compound & symmetry & case & method & remark & smallest-magnitude principal value of the ²⁵Mg hyperfine tensor [MHz] & intermediate-magnitude principal value of the ²⁵Mg hyperfine tensor [MHz] & principal value of A(²⁵Mg) with the greatest magnitude [MHz] \\
\hline
cubic MgO (magnesium monoxide) & Fm$\bar{3}$m, No. 225 & Mg monovacancy, charge -1, spin 1/2, about C4v symmetry, nucleus: Mg with 6 O at 2.01 to 2.22 Å, 2.22 Å from the atom with the most spin & HSE06 hybrid DFT & HSE06, which gave the structure, may spread the hole too far; the isotropic part lacks core polarization & 3.79 & 6.34 & 6.34 \\